Calculated properties

BEEF-vdW gives Zn substituting for Al (11-fold site) in Pt2Al3 (P-3m1) (1 in 27) a DOS near E_F (about ±0.4 eV) of 0.207 states/eV per atom. r2SCAN predicts that La5YAg4 (P4/mmm) has a cell volume per atom of 29.4 Å3/atom. r2SCAN gives Ag at the Cu position in CuCsS4 (P212121) (25% Ag doping) a computed widest gap in the density of states around E_F of 1.841 eV and a computed gap between the highest occupied and lowest unoccupied levels of 1.841 eV. PBEsol predicts that a (100) slab of Mn5Ge (Cmmm) (film 7.4 angstroms in thickness) (remark: doubtful) has a computed band-gap energy of 0.00 eV.